Calculated properties

With r2SCAN molecular dynamics, we obtain for the recoil ejection of Si from the surface of hydrogen-terminated silicon (111) surface (one H per topmost atom) after uptake of 1.7 HF per square nanometer (kick along the outward normal to the Si atom and not to its ligands, which has 1 Si-Si, 2 Si-F and 1 Si-H bonds to the surface or its ligands and lies 0.65 Å below the highest atom, 1.15 nm² cell at 0 K, one trajectory after a recoil of 5.19 eV) (remark: may be off, as the trajectory didn't conserve energy well) a gain in potential energy (at 21.96 fs) of 2.55 eV, a gain in potential energy (at 49.67 fs) of 3.16 eV, a gain in potential energy (at 81.43 fs) of 3.44 eV and a gain in potential energy (at 118 fs) of 4.16 eV.